{"formula": "cesium thallium vanadium oxide (Cs2Tl2V2O7)", "sg": "P-3m1", "xc": "the study of doping limits (r²SCAN, against HSE06's band edges)", "n-type doping limit below the CBM [eV]": 0.24}